First-principles data

Pt5Sn (010) surface in Cmmm, 11.9 Å film by r²SCAN+SOC → near-Fermi-level density of states (DOS, window half-width ≈ 0.2 eV) 0.766 states/eV per atom
FePt2Zn in P4/mmm, Au dopant on a Fe site (Au(Fe)), 1 in 8 by SevenNet-0 (machine-learned potential) → energy of substitution -0.34 eV
SrMg2SnSi (100) surface in I4mm, 9.2 Å film by r²SCAN+D3(BJ)-ATM+SOC → specific surface energy 0.98 J m-2
thallium oxychloride (TlOCl), I dopant on a Cl site (I(Cl)) in a sheet, 1 in 8 by DFT-HSE06 (remark: doubtful) → ionization potential 8.00 eV
ordered Ga0.75Al0.25P in I-42m by HISS → computed width of the largest electronic gap close to EF 2.565 eV, computed energy gap between occupied and unoccupied states 2.565 eV
Cr3CN (110) surface in Cmcm, 5.3 Å film by DFT-r2SCAN → mean nearest-neighbour distance 1.885 Å, film thickness measured between the outermost atomic centers 3.992 Å, shortest interatomic distance d_min 1.821 Å
ordered Hf0.25Ti0.75Si in Pmc21 by DFT-r2SCAN → volume 15.3 Å³/atom
RuNi4Al5 in P4/mmm, Pb dopant on an Al site (Pb(Al)) (site 3 of 3), 1 in 20 by DFT-PBEsol → energy of substitution 2.82 eV